DFT results

a single Sb adatom on bare CoSi2(111), ending in a Si-Co-Si trilayer
functional: r²SCAN+rVV10
distance to the nearest Co atom (at the easiest hop's saddle): 2.57 Å
height above the clean surface's outermost atom (at the easiest hop's saddle): 1.76 Å
Bader charge (at the easiest hop's saddle): 0.19 e
magnitude of its Hirshfeld spin moment (at the easiest hop's saddle): 0.00 μB